DFT results

formula & symmetry & system & method & remark & E$_{surf}$ [J/m2] \\
\hline
tetragonal K$_{2}$Na$_{7}$Sb$_{3}$(103) slab & I4/mmm & - & r²SCAN & - & 0.3 \\
trigonal Co$_{2}$Si$_{3}$(01$\bar{1}$1) slab & P$\bar{3}$m1 & non-spin-polarized & r²SCAN & - & 1.4 \\
tetragonal ZrNbFe$_{2}$Co$_{2}$AlSn(112) slab & P$\bar{4}$m2 & - & r²SCAN+rVV10 & - & 2.3 \\
rhombohedral HfTa$_{2}$C$_{2}$(01$\bar{1}$5) slab & R$\bar{3}$m & - & r²SCAN & - & 2.3 \\
Cs3AgI2 & P-3m1 & (10-12) surface & r²SCAN & - & 0.1 \\
rhombohedral Mg$_{4}$Hf$_{3}$VN$_{8}$(01$\bar{1}$2) slab & R$\bar{3}$m & - & r²SCAN & - & 1.2 \\
tetragonal CsAgMoS$_{4}$(130) slab & I$\bar{4}$ & - & r²SCAN+rVV10 & - & 0.3 \\
ZnAlCrO4 & Imma & (121) surface & r²SCAN+U & may be polar & 1.9 \\